DFT results

Calculations on Au6Cu5Ge in Cmmm, #65 with r2SCAN meta-GGA yield a 4p orbital population per Ge atom (occupied states) of 3.1 and a Ge 4p-band center vs. EF (occupied states) of -4.40 eV.
Calculations on Er4Ge6Rh7 in Im-3m, #229 with r2SCAN meta-GGA yield a 4p orbital population per Ge atom (occupied states) of 2.8 and a Ge 4p-band center vs. EF (occupied states) of -3.30 eV.
With r2SCAN+rVV10, we obtain for C10H12Br4O in P21, #4 a 2p orbital population per C atom (occupied states) of 2.7, a mean energy of the filled carbon 2p states measured from the valence band edge of -4.64 eV, a 1s orbital population per H atom (occupied states) of 0.7, a mean energy of the filled hydrogen 1s states measured from the valence band edge of -5.08 eV, a 2p orbital population per O atom (occupied states) of 4.7 and a mean energy of the filled oxygen 2p states measured from the valence band edge of -4.41 eV.
With r2SCAN meta-GGA, we obtain for IrNSr in P42/mmc, #131 a 5d orbital population per Ir atom (occupied states) of 7.7, an Ir 5d-band center vs. EF (occupied states) of -2.51 eV, a 2p orbital population per N atom (occupied states) of 4.2 and a N 2p-band center vs. EF (occupied states) of -4.86 eV.
Calculations on B4Co4Y in P42/nmc, #137 with r2SCAN meta-GGA yield a 4d orbital population per Y atom (occupied states) of 2.2, an Y 4d-band center vs. EF (occupied states) of -3.73 eV, a 3d orbital population per Co atom (occupied states) of 7.8, a Co 3d-band center vs. EF (occupied states) of -2.42 eV, a 2p orbital population per B atom (occupied states) of 2.6 and a B 2p-band center vs. EF (occupied states) of -4.52 eV.
With r2SCAN meta-GGA, we obtain for Ba2Pd2Pt in Immm, #71 a 5p orbital population per Ba atom (occupied states) of 6.0, a Ba 5p-band center vs. EF (occupied states) of -13.76 eV, a 4d orbital population per Pd atom (occupied states) of 9.6, a Pd 4d-band center vs. EF (occupied states) of -2.61 eV, a 5d orbital population per Pt atom (occupied states) of 9.4 and a Pt 5d-band center vs. EF (occupied states) of -2.50 eV.
Calculations on Sr2Pd6InP in Pmmn with r2SCAN meta-GGA yield a 4d orbital population per Pd atom (occupied states) of 9.4, a Pd 4d-band center vs. EF (occupied states) of -2.89 eV, a 5s orbital population per In atom (occupied states) of 1.3, an In 5s-band center vs. EF (occupied states) of -6.08 eV, a 5p orbital population per In atom (occupied states) of 2.3 and an In 5p-band center vs. EF (occupied states) of -2.42 eV.
With r2SCAN meta-GGA, we obtain for PbPdUO6 in P-31c a 6d orbital population per U atom (occupied states) of 1.7, a mean energy of the filled uranium 6d states measured from the valence band edge of -4.05 eV, a 5f orbital population per U atom (occupied states) of 2.5, a mean energy of the filled uranium 5f states measured from the valence band edge of -2.31 eV, a 2p orbital population per O atom (occupied states) of 4.6 and a mean energy of the filled oxygen 2p states measured from the valence band edge of -2.94 eV.
Calculations on Bi2S5Tl4 in Pnma, #62 with r2SCAN+rVV10 yield a 6s orbital population per Tl atom (occupied states) of 1.8, a mean energy of the filled thallium 6s states measured from the valence band edge of -4.46 eV, a 6p orbital population per Tl atom (occupied states) of 1.1, a 6s orbital population per Bi atom (occupied states) of 1.9, a mean energy of the filled bismuth 6s states measured from the valence band edge of -10.04 eV and a 6p orbital population per Bi atom (occupied states) of 2.2.
Calculations on C12H11NO7 in P-1 with r2SCAN+rVV10 yield a 2p orbital population per C atom (occupied states) of 2.6, a mean energy of the filled carbon 2p states measured from the valence band edge of -4.52 eV, a 1s orbital population per H atom (occupied states) of 0.7, a mean energy of the filled hydrogen 1s states measured from the valence band edge of -4.90 eV, a 2p orbital population per O atom (occupied states) of 4.4 and a mean energy of the filled oxygen 2p states measured from the valence band edge of -3.23 eV.
With r2SCAN+rVV10, we obtain for AgCl3NaRb in P21/m, #11 a 4p orbital population per Rb atom (occupied states) of 6.0, a mean energy of the filled rubidium 4p states measured from the valence band edge of -9.09 eV, a 4d orbital population per Ag atom (occupied states) of 9.9, a mean energy of the filled silver 4d states measured from the valence band edge of -1.94 eV, a 3p orbital population per Cl atom (occupied states) of 5.7 and a mean energy of the filled chlorine 3p states measured from the valence band edge of -1.71 eV.
Calculations on Ba2S6Th in P42/nmc, #137 with r2SCAN+rVV10 yield a 5p orbital population per Ba atom (occupied states) of 6.0, a mean energy of the filled barium 5p states measured from the valence band edge of -12.46 eV, a 6d orbital population per Th atom (occupied states) of 2.4, a 5f orbital population per Th atom (occupied states) of 0.7, a mean energy of the filled thorium 5f states measured from the valence band edge of -1.54 eV and a 3p orbital population per S atom (occupied states) of 4.7.